Calculated properties

Task: estimate the r²SCAN result for triclinic thallium rhodium sulfide (TlRh5S8) [P-1].
Answer: net magnetization 0.00 Bohr magnetons per atom

Task: estimate the r²SCAN result for hexagonal intermetallic YNiBi [P6_3mc].
Answer: net magnetization 0.00 Bohr magnetons per atom

Q: What does r²SCAN give for Li2ZrBi2 [P-3m1]?
A: The net magnetization is 0.00 Bohr magnetons per atom.

Q: What does r2SCAN+rVV10 give for orthorhombic zirconium aluminum silicide (Zr2AlSi) [Amm2]?
A: The net magnetization is 0.00 Bohr magnetons per atom.

Q: What does PBEsol give for InIrS3 [I41/amd]?
A: The net magnetization is 0.00 Bohr magnetons per atom.

Task: estimate the r²SCAN result for rhombohedral HfTi3B4C2 [R3m].
Answer: net magnetization 0.00 Bohr magnetons per atom

Task: estimate the r2SCAN+rVV10 result for monoclinic Ag2HgSiTeS3 [Cm].
Answer: net magnetization 0.00 Bohr magnetons per atom

Q: What does r²SCAN give for orthorhombic lithium barium aluminum silicide (LiBa2AlSi2) [Ibam]?
A: The net magnetization is 0.00 Bohr magnetons per atom.

Task: estimate the r²SCAN result for orthorhombic MgCo2O4 (magnesium cobaltite) [Pnma].
Answer: net magnetization 0.00 Bohr magnetons per atom

Task: estimate the r2SCAN+U result for SrNiO2 [Cmcm].
Answer: net magnetization 0.00 Bohr magnetons per atom

Q: What does r2SCAN+U give for orthorhombic CsAlO2 (cesium aluminate) [Cmce]?
A: The net magnetization is 0.00 Bohr magnetons per atom.

Q: What does r²SCAN give for orthorhombic Be4Al4C2Se3S3 [Pmm2]?
A: The net magnetization is 0.00 Bohr magnetons per atom.

Q: What does r²SCAN give for Rb2MgCl4 [Pnma]?
A: The net magnetization is 0.00 Bohr magnetons per atom.

Q: What does r²SCAN give for Pa3Ge2 [P4/mbm]?
A: The net magnetization is 0.00 Bohr magnetons per atom.

Task: estimate the r²SCAN result for tetragonal intermetallic Zr2Sn [I4/mcm].
Answer: net magnetization 0.00 Bohr magnetons per atom

Q: What does r²SCAN give for trigonal YHfONTe [P-3m1]?
A: The net magnetization is 0.00 Bohr magnetons per atom.

Q: What does r²SCAN give for SrRh2O4 [P2/c]?
A: The net magnetization is 0.00 Bohr magnetons per atom.

Task: estimate the r²SCAN result for rhombohedral AgInS2 (silver indium sulfide) [R-3m].
Answer: net magnetization 0.00 Bohr magnetons per atom

Q: What does r2SCAN+U give for triclinic calcium manganese tungsten oxide (Ca3Mn2W2O12) [P1]?
A: The net magnetization is 0.00 Bohr magnetons per atom.

Task: estimate the r²SCAN result for monoclinic AlSiAsO5 [C2/m].
Answer: net magnetization 0.00 Bohr magnetons per atom

Task: estimate the r²SCAN result for Ti3Si [P63/mmc].
Answer: net magnetization 0.00 Bohr magnetons per atom

Q: What does r2SCAN+U give for Li3Ti2O5 [C2/m]?
A: The net magnetization is 0.00 Bohr magnetons per atom.

Task: estimate the HSE06 result for Bi2SnS4 [Pnma].
Answer: net magnetization 0.00 Bohr magnetons per atom

Q: What does r2SCAN+rVV10 give for Ni2WMoSe4Cl4 [P-6m2] (remark: the magnetic order is undecided)?
A: The net magnetization is 0.33 Bohr magnetons per atom.